DFT results

Compound, Case, Theory, Remark, Result
electron-induced heterolytic cleavage NbBr₂ → NbBr⁺ + Br⁻ in the gas phase, -, CCSD(T)//ωB97X-D3(BJ), not checked against measurements, thermochemical threshold energy at 0 K 8.26 eV
non-crystalline SiO₂ with 4.1 surface OH groups per square nanometer, "reaction [C6H4N3]* + Hf(NMe2)4 → NMe2* + [C6H4N3]Hf(NMe2)3 (Hf(NMe2)4 = tetrakis(dimethylamido)hafnium) at a full inhibitor layer of benzotriazole (bound by benzotriazole + OH* → C6H4N3* + H2O; 2.1 per nm²), 1.45 nm² of surface per supercell", r2SCAN+rVV10, not checked against measurements; an unconfirmed saddle; one patch of a glass that a learned potential made; the slab has a lower form, transition-state energy (relative to the separated reactants) -0.08 eV; activation barrier (from the adsorbed state) 0.78 eV
gaseous SnH(NMe2)2, name: bis(dimethylamido)hydridotin, ωB97M-V//ωB97X-D3(BJ), -, Sn 5p share of the extra electron's orbital in the relaxed anion 35 %; N 2p share of the extra electron's orbital in the relaxed anion 33 %; Sn 5s share of the extra electron's orbital in the relaxed anion 15 %; H 1s share of the extra electron's orbital in the relaxed anion 13 %; root-mean-square radius of the extra electron's orbital in the relaxed anion 2.2 Å
gaseous CH2NMe2, name: dimethylaminomethyl radical, ωB97M-V//ωB97X-D3(BJ), -, change in the cation's energy on relaxing from the neutral's geometry -0.90 eV
"a-InGaZnO₄ (low density, 5.24 g/cc)", "O atom (bonded to 3 In and 1 Zn; 3.05 Å from the defect) at interstitial H (charge -1; as a hydroxyl; nearest metals Ga at 2.4 Å, Zn at 2.5 Å, Ga at 2.6 Å, Zn at 2.6 Å and Zn at 3.0 Å)", LAK on r2SCAN geometries, "such values missed their lab check; a learned potential made the glass; metals trap two of the electrons, and in HSE06 such forms are almost never as stable as charge +1; includes a lasting rearrangement of the glass", quadrupole coupling C_Q of ¹⁷O 1.63 MHz
the third intermediate in the aqueous cleavage of the Si-N bond of SiF3-NHSiH3 (a cluster model of silicon nitride) by water (helped by NH3), "3 further explicit waters, etchant at 1 mol/L, associative path; at this point: adduct", B3LYP-D4/C-PCM, -, Si-N distance (bond to the leaving group) 1.965 Å; Si-O distance (new bond) 1.629 Å; angle between the new bond and the bond to the leaving group 90 degrees
nonpolar o-phase (Pbcn) ZrO₂ (100) film with 6 layers of metal ions and vacuum on both sides, "indexing cell 5.0 Å × 5.6 Å × 5.2 Å, H₂O uptake of 2 per 29 Å² per side", r2SCAN+rVV10, not checked against measurements; the Pbcn crystal isn't quite a minimum, "change from the bulk in the spacing between cation layers 1 and 2 (counted from the surface, mean of both faces) 2.8 %; change from the bulk in the spacing between cation layers 2 and 3 (counted from the surface, mean of both faces) -2.5 %; change from the bulk in the spacing between cation layers 3 and 4 (counted from the surface, mean of both faces) 1.7 %"
the reaction Al(acac)(CH3)* → Al(acac)* + CH3* on Ru(0001), acac: acetylacetonate, r2SCAN+rVV10//rev-vdW-DF2, this method puts whole depositions too far uphill, reaction energy (each species adsorbed separately) 0.14 eV
(-111)-oriented monoclinic HfO₂ after surface hydroxylation (2.3 × 10¹⁴ terminal and 2.3 × 10¹⁴ bridging OH groups/cm²), "surface O atom (bonded to 3 Hf, and to Hf of the adsorbate; 1.0 Å below the adsorbate-free surface's top heavy atom) beside the adsorbed product of the step (O)2Hf(NEtMe)2* + H2O → (O)2Hf(NEtMe)(OH)* + HNEtMe (earlier: Hf(NEtMe)4 binds at O-H and loses NEtMe as HNEtMe, then the grafted group loses NEtMe as HNEtMe to another O-H), surface coverage 0.76 nm⁻²", r2SCAN+rVV10, the product may have lower forms, shortest bond length O-Hf 2.09 Å; longest bond length O-Hf 2.41 Å; bond length O-Hf (to the adsorbate) 2.26 Å
gas-phase electron-impact dissociative ionization Ru(CO)₃(N₂) + e⁻ → N₂⁺ + Ru(CO)₃ + 2e⁻, -, B2GP-PLYP-D3(BJ)//ωB97X-D3(BJ), not checked against measurements, thermochemical threshold energy at 0 K 16.53 eV
aqueous cleavage of the Si-N bond of SiF3-NHSiH3 (a cluster model of silicon nitride) by NH2OH (by its O), "3 extra explicit H2O, [etchant] = 1 M, associative pathway", ωB97M-V/C-PCM//B3LYP-D4, this method missed its lab check, "Gibbs energy of the fourth transition state relative to the separated reactants (H transfer, 25 °C) 21.9 kJ/mol; Gibbs energy of the fourth intermediate relative to the separated reactants (adduct, 25 °C) -10.0 kJ/mol; Gibbs energy of the fifth intermediate relative to the separated reactants (adduct, 25 °C) -36.1 kJ/mol; Gibbs energy of the sixth transition state relative to the separated reactants (Si-N breaks, 25 °C) -12.3 kJ/mol; Gibbs energy of the product complex relative to the separated reactants (25 °C) -31.2 kJ/mol"
reactant complex of the gas-phase oxidative addition Rh(EtCp)(CO) + NH3 → RhH(EtCp)(NH2)(CO), singlet state, PBE0-D3(BJ)//ωB97X-D3(BJ), not checked against measurements, enthalpy at 298 K relative to the separated reactants -124.9 kJ/mol
polar orthorhombic (Pca21) ZrO2 with Sb on 12.5% of the cation sites and compensating vacancies on 3.12% of the O sites, "stress-free, one quasi-random Zr28Sb4O62 cell", r2SCAN+rVV10, -, mean static permittivity (at fixed strain) 31.3; static permittivity along the long axis a (at fixed strain) 25.2; static permittivity along b (at fixed strain) 31.1; static permittivity along the polar axis c (at fixed strain) 37.6
the gas-phase dissociative ionization e⁻ + Fe(allyl)2 → Fe(allyl)⁺ + allyl + 2 e⁻, -, ωB97M-V//ωB97X-D3(BJ), not checked against measurements; a ground state's spin is unsure; spin-contaminated, thermochemical threshold energy at 0 K 9.62 eV
Mo(C₆H₆)₂/RuO₂(110) adsorption system with a bare substrate, "undissociated, 0.85 molecules/nm²", r2SCAN+rVV10, "partly dissociated, with a bond stretched by over 18%; the slab's magnetism is unchecked; the slab's magnetism is probably much exaggerated; at best metastable, as a reacted form is lower in r2SCAN+rVV10", shortest bond from adsorbate Mo to surface O 1.82 Å; shortest bond from adsorbate C to surface O 1.42 Å; largest change in Mo-C bond length on adsorption 2.563 Å; largest change in C-C bond length on adsorption 0.102 Å; largest change in C-H bond length on adsorption 0.019 Å
a-AlN, one Ar atom, r2SCAN on r2SCAN+rVV10 geometries, not checked against measurements; a learned potential made the glass; in some cells counted from a lower form of the glass, "solution energy at the lowest site (from the free gas, negative if bound, median over 5 cells) 3.03 eV"